| Formula | Method | Remark | Substitutional Ta energy relative to the most stable Ta site there [eV] | Relative energy of the substitutional Ta–vacancy pair on Ir sites, referenced to the most stable Ta state there [eV] |
|---|---|---|---|---|
| volume diffusion of tantalum in iridium | PBEsol | the same calculation in r2SCAN missed its lab check | 0.00 | 1.79 |